Crystal, Symmetry, Case, Method, E_strained − E_unstrained [meV atom⁻¹], avg. in-plane stress (+ = tension) [GPa]
In2B2Al3As7, No. 160, "under biaxial strain of -3% in the (0001) plane, other dimensions fixed", r2SCAN, 22.66, -5.853
Zr4TiTaN6, Amm2, +2% biaxial strain in the (100) plane, PET-MAD-S 1.6 (machine-learned potential), 15.84, 10.48